a free-standing (-111) film of 6 cation layers cut from monoclinic (P21/c) Hf0.5Zr0.5O2, Hf and Zr in alternate planes, bare, doped with 2 In for Hf and 1 O vacancy per 44 Å² cell, dopants in the outermost cation layer; r2SCAN+rVV10 (remark: not checked against measurements); In solution energy with bixbyite In2O3 as the In source and monoclinic HfO2 as the sink 0.091 eV per In; doping-induced shift of the dopant-side vacuum level relative to the far-side vacuum level -0.57 eV